| Formula | Symmetry | System | Functional | Remark | Result |
|---|---|---|---|---|---|
| Mo2NiCo | P4/mmm | - | DFT-PBEsol | doubtful | elastic modulus C$_{13}$ 200.1 GPa; elastic modulus C$_{33}$ 398.9 GPa; elastic modulus C$_{44}$ 172.4 GPa; isotropic Poisson ratio (VRH) 0.307 |
| Ti$_{2}$GaCuO$_{6}$ | R3 | - | MACE-MPA-0 (machine-learned potential) | - | atomic volume 10.6 Å³/atom |
| Al$_{3}$SbAs$_{2}$ | P$\bar{3}$m1 | - | rVV10 | - | E$_{f}$ -0.09 eV atom⁻¹ |
| SnMnAg$_{2}$S$_{4}$ | I$\bar{4}$ | - | DFT-PBEsol | - | total magnetic moment per atom 0.00 μ_B/atom |
| AlCuNiIr | Pmmm | - | optPBE-vdW | - | electronic density of states near the Fermi level (within about 0.2 eV) 0.830 states/eV per atom; Fermi velocity averaged over the Fermi surface 3.031 10⁵ m/s |
| SnNaCl$_{3}$ | Pm | - | RS-DDH | - | calculated E$_{g}$^dir 5.529 eV |
| CuMn$_{2}$Ge | P4/mmm | uudd state | DFT-r2SCAN | - | calculated bandgap 0.00 eV |
| AgCu | Pmma | - | HISS | - | calculated bandgap 0.00 eV |